{"formula": "BaRh2GeAs", "sg": "I4mm", "xc": "HISS+SOC", "theoretical energy band gap [eV]": 0.00}